When SrAg2InGe (#44) is calculated with r²SCAN, the imaginary part of the dielectric constant due to interband transitions at 3 eV is 13 and the imaginary part of the dielectric constant due to interband transitions at 5 eV is 4.9.